crystal; method; remark; result
gas-phase reaction Al(CH3)2Cl + HI → Al(CH3)2I + HCl; r2SCAN-D4//ωB97X-D3(BJ); -; reaction enthalpy ΔHr (298 K) 14.4 kJ/mol
gas-phase reaction InCl2(NMe2) → InHCl2 + MeN=CH2; ωB97M-V//PBE0-D3(BJ); not checked against measurements; "ΔrH(298 K) 90.6 kJ/mol; G(products) − G(reactants) at 298 K and 1 bar 42 kJ/mol; G(products) − G(reactants) at 500 K and 1 bar 5 kJ/mol; G(products) − G(reactants) at 700 K and 1 bar -31 kJ/mol"
gas-phase reaction Sb(NEtMe)3 + H2O → Sb(NEtMe)2(OH) + HNEtMe; CCSD(T)//PBE0-D3(BJ); not checked against measurements; ΔrH(298 K) -22.5 kJ/mol
gas-phase reaction Mo(NtBu)2(NMe2)2 + SiH4 → Mo(NtBu)2H(NMe2) + SiH3(NMe2); PBE0-D3(BJ); not checked against measurements; "ΔrH(298 K) 17.2 kJ/mol; reaction entropy change at 298 K, 1 bar 36 J/(mol K)"
the gas-phase reaction AlH2(NHMe) → AlH3 + HN=CH2; PBE0-D3(BJ); not checked against measurements; "ΔrH(298 K) 216.4 kJ/mol; reaction entropy change at 298 K, 1 bar 142 J/(mol K)"
gas-phase ligand-exchange reaction TaF5 + Al(CH3)2Cl → TaClF4 + Al(CH3)2F; ωB97M-V//ωB97X-D3(BJ); not checked against measurements; "reaction enthalpy ΔHr (298 K) 9.1 kJ/mol; ΔrG(100 °C, 1 bar) 5.3 kJ/mol; ΔrG(200 °C, 1 bar) 4.3 kJ/mol; ΔrG(300 °C, 1 bar) 3.4 kJ/mol; ΔrG(400 °C, 1 bar) 2.4 kJ/mol"
the gas-phase reaction SiMe3(NHMe) → SiHMe3 + HN=CH2; ωB97M(2)//PBE0-D3(BJ); not checked against measurements; ΔrH(298 K) 162.7 kJ/mol
the gas-phase reaction HfCp2Cl2 → HfCpCl2 + Cp; r2SCAN+rVV10//PBE0-D3(BJ); not checked against measurements; heat of reaction, ΔH, at 298 K 365.9 kJ/mol
gas-phase reaction GaEtCl2 → GaHCl2 + C2H4; PBE0-D3(BJ); not checked against measurements; "ΔrH(298 K) 139.9 kJ/mol; reaction entropy change at 298 K, 1 bar 142 J/(mol K)"
gas-phase ligand-exchange reaction Rh(CH2CHCH2)(CO)2 + Al(CH3)3 → Rh(CH3)(CO)2 + Al(CH2CHCH2)(CH3)2; PW6B95-D3(BJ)//ωB97X-D3(BJ); not checked against measurements; reaction enthalpy ΔHr (298 K) 149.1 kJ/mol
gas-phase reaction Al(CH3CH(CH3)O)(CH3)2 → Al(CH3)3 + CH3CHO; ωB97M(2)//PBE0-D3(BJ); not checked against measurements; heat of reaction, ΔH, at 298 K 178.8 kJ/mol
gas-phase reaction SiH3N(CH3)2 + CH3OH → SiH3OCH3 + HN(CH3)2; r2SCAN-D4//ωB97X-D3(BJ); -; reaction enthalpy ΔHr (298 K) -42.5 kJ/mol
gas-phase reaction cyclo[C(CH2)CHCHCHCH] → cyclo[C(CH)CHCHCHCH] + H; ωB97M(2)//PBE0-D3(BJ); -; heat of reaction, ΔH, at 298 K 471.6 kJ/mol
gas-phase reaction AsH2Et → AsH3 + C2H4; ωB97M(2)//PBE0-D3(BJ); not checked against measurements; ΔrH(298 K) 100.8 kJ/mol
the gas-phase reaction BCl2(NiPr2) → BCl2(NHiPr) + propene; PBE0-D3(BJ); not checked against measurements; "ΔrH(298 K) 63.0 kJ/mol; reaction entropy change at 298 K, 1 bar 198 J/(mol K)"
gas-phase formation of Al(SiCl3)(CH3)2 and HCl from Al(CH3)2Cl and SiHCl3 by silylation; PBE0-D3(BJ)//ωB97X-D3(BJ); not checked against measurements; reaction enthalpy ΔHr (298 K) 146.6 kJ/mol